Calculated properties

1. monoclinic Bi$_{2}$Sb$_{2}$STe$_{5}$ (Cm), point defect $\mathrm{Sn_{Sb}}$ (site 1 of 2), 1-in-6 replacement: PBE0 calculated largest eigenvalue gap in the neighborhood of the Fermi level 0.336 eV, calculated occupied-unoccupied gap 0.000 eV
2. orthorhombic CdMg$_{2}$ (Cmcm), point defect $\mathrm{Pb_{Mg}}$ (next to 6 Cd and 6 Mg), 1-in-24 replacement: PBE+D3(BJ) (remark: doubtful) near-Fermi-level density of states (DOS, window half-width ≈ 0.4 eV) 0.314 states/eV per atom
3. monoclinic AlGa$_{4}$PAs$_{4}$ (Cm), (010)-oriented surface, film thickness 7.9 Å: r2SCAN IP 5.37 eV
4. half-Heusler NiScSb, point defect $\mathrm{Pt_{Ni}}$, 1-in-16 replacement: PBEsol cell length a 6.052 angstrom, ⟨d⟩ from the doped site to its 8 NNs 2.689 angstrom, change in cell volume per atom 1.031 %
5. rhombohedral InScCdO$_{4}$ (R3m), point defect $\mathrm{Sc_{i}}^{0}$, 28-atom supercell, referenced to the pure elements: PBE formation enthalpy -1.53 eV
6. ZrTiS3Se (P3m1), P substituting for S (site 2 of 3), 1 in 12: PET-MAD-S 1.6 (machine-learned potential) (remark: doubtful: it includes the strain energy of another functional's geometry) substitution energy 2.47 eV
7. ZnAl2 (P-3m1), Si substituting for Al (next to 12 Al), 1 in 16: PBE+D3 near-Fermi-level density of states (DOS, window half-width ≈ 0.4 eV) 0.361 states/eV per atom
8. bcc iron, (001)-oriented surface, film thickness 4.2 Å: PBE work function φ 3.79 eV [expt.: work function = 4.68 eV (bcc, single crystal, (001) face)]
9. K2Sn2O3 (I213), Bi substituting for Sn, 1 in 8: PBEsol substitution energy 1.84 eV
10. Ta3CN2 (Pmm2), neutral Ta vacancy (site 3 of 4), 24-atom cell, from the pure elements: PBEsol formation enthalpy 6.56 eV
11. monoclinic Al$_{3}$CuNiCo (C2), point defect $\mathrm{Fe_{Ni}}$, 1-in-4 replacement: PBEsol near-Fermi-level density of states (DOS, window half-width ≈ 0.4 eV) 0.467 states/eV per atom, spin polarization near the Fermi level -0.90 %, total magnetization of the cell 0.491 μB, maximum local spin moment 0.285 μB
12. monoclinic Ti$_{2}$BC (P2$_{1}$/m), (100)-oriented surface, film thickness 8.7 Å: PBE work function φ 3.14 eV
13. hexagonal MoNiP$_{2}$ (P6$_{3}$/mmc): PBEsol near-Fermi-level density of states (DOS, window half-width ≈ 0.4 eV) 0.324 states/eV per atom
14. trigonal ScGe$_{2}$SbTe$_{5}$ (P3m1), point defect $\mathrm{V_{Te}}^{0}$ (next to 3 Sb), 36-atom supercell, referenced to the pure elements: PBE (remark: doubtful: it includes the strain energy of another functional's geometry) formation enthalpy 1.68 eV
15. K4ZnP2 (R-3m), (11-20) surface, 13.9 Å film: PBEsol IP 2.82 eV
16. KAg2SbTe4 (I-42m), (100) surface, 7.3 Å film: PBEsol IP 4.18 eV
17. Sn5SiGe6 (P31m): PET-OMAD-S (machine-learned potential) mean atomic volume 27.1 A^3/atom
18. monoclinic Bi$_{2}$Sb$_{2}$Te$_{5}$Se (Cm), 2D sheet, 1L: PET-MAD-S 1.6+D3(BJ) (machine-learned potential) cleavage energy 0.35 J/m²
19. trigonal Nb$_{2}$TaHf$_{3}$N$_{6}$ (P3m1): r2SCAN cell length a 3.049 angstrom, lattice constant c 16.54 angstrom
20. trigonal Mg$_{2}$SSe (P3m1), (11-20)-oriented surface, film thickness 6.2 Å: HSE06@PBE IP 6.78 eV
21. orthorhombic NbTiSi$_{4}$ (F222), point defect $\mathrm{V_{Ti}}^{0}$, 36-atom supercell: PBEsol mean radial displacement of the defect's first coordination shell (positive outward) -0.044 angstrom, maximum host-atom displacement Δr$_{max}$ 0.132 angstrom
22. rhombohedral tungsten disulfide, 2D sheet, 3-layer slab: rev-vdW-DF2 calculated lowest direct bandgap 1.768 eV [expt.: bulk WS2 (3R, R3m): smallest direct gap = 2.06 eV (77 K, A exciton transition energy, exciton binding not added)]
23. rhombohedral NbTaLi$_{2}$O$_{6}$ (R3), point defect $\mathrm{V_{Li}}^{0}$ (site 1 of 2), 40-atom supercell, referenced to the pure elements: PBEsol formation enthalpy 5.16 eV
24. La2LuScO6 (Pm): HSEsol calculated largest eigenvalue gap in the neighborhood of the Fermi level 4.873 eV, calculated occupied-unoccupied gap 4.873 eV
25. trigonal AlGaNP (P3m1), (11-20)-oriented surface, film thickness 3.5 Å: r2SCAN mean nearest-neighbor separation 1.923 angstrom, film thickness (nucleus to nucleus) 2.720 angstrom, min. internuclear distance 1.777 angstrom
26. hexagonal CoMnGe (P6$_{3}$/mmc), (11-20)-oriented surface, film thickness 8.2 Å: PBEsol work function φ 4.55 eV
27. orthorhombic InNiZr$_{2}$Zn (Cmmm): WC near-Fermi-level density of states (DOS, window half-width ≈ 0.4 eV) 0.652 states/eV per atom
28. monoclinic Mg$_{6}$SbAs$_{3}$ (Cm), point defect $\mathrm{V_{Mg}}^{0}$ (site 1 of 6), 30-atom supercell: mBJ (remark: doubtful) total magnetization of the cell 0.274 μB, maximum local spin moment 0.023 μB
29. Ga$_{2}$Al$_{4}$Se$_{3}$S$_{3}$, 2D sheet: r2SCAN (remark: doubtful) IP 6.26 eV
30. CdI2-type hafnium ditelluride, point defect $\mathrm{Lu_{Hf}}$, 25% Lu doping: revTPSS near-Fermi-level density of states (DOS, window half-width ≈ 0.4 eV) 0.245 states/eV per atom
31. monoclinic Zn$_{5}$SSe$_{2}$Te$_{2}$ (Cm), point defect $\mathrm{V_{Zn}}^{0}$ (next to 4 Te), 30-atom supercell, referenced to the pure elements: PET-OMat-S (machine-learned potential) formation enthalpy 1.66 eV
32. B2 NiBe, (110)-oriented surface, film thickness 3.7 Å: r2SCAN near-Fermi-level density of states (DOS, window half-width ≈ 0.2 eV) 0.381 states/eV per atom